Computed values

At the ωB97M-V//ωB97X-D3(BJ) level, the reactant complex of the gas-phase abstraction Ni(acac)2 + NH2 → Ni(CH3C(O)CHC(CH2)O)(acac) + NH3 (quartet; acac: acetylacetonate) (remark: not checked against measurements; a ground state's spin is unsure) shows an enthalpy at 298 K with respect to the infinitely separated reactants of -64.6 kJ mol⁻¹.